DFT results

Compound, Symmetry, System, observed, Theory, Theoretical energy gap [eV]
Li4YTaO6, "C2, no. 5", "ε = +2.4% along [100], all other strain components zero", -, PBE0@PBE, 6.59
Zr6CN5, C2/m, +1% biaxial strain in the (010) plane, -, DFT-PBE, 0.00
HfNiPb, "F-43m, no. 216", -, -, GW (G₀W₀@PBE), 0.88
ZnTe, F-43m, -, band gap = 2.26 eV (298 K), HSE06@PBE, 2.23
otavite (CdCO3), "R-3c, no. 167", ε_biax = +4.5% in the (0001) plane, -, HSE06@PBE, 4.24
TaHfSi2, R-3m, -, -, revPBE, 0.00
PtCu3, P4/mmm, -, "PtCu3 (disordered fcc (A1), Fm-3m): band gap = 0 eV (metallic, no gap)", DFT-PBEsol, 0.00
Ta3WTiC5, "Imm2, no. 44", -, -, DFT-PBEsol, 0.00
BaInAs, "P3m1, no. 156", -, -, HSE06@PBE, 0.93
orthorhombic tridymite (SiO2), "C2221, no. 20", +3% axial strain in the [010] direction, unstrained SiO2 (phase not stated): band gap = 9.0 eV (indirect), DFT-PBEsol, 5.55
Hf2ZrTiO8, "Pm, no. 6", -, -, DFT-HSE06, 4.64
CsSnBrI2 perovskite, P4/mmm, -, CsSnBrI2 (phase not stated): optical gap = 1.37 eV (Tauc plot), DFT-r2SCAN, 0.45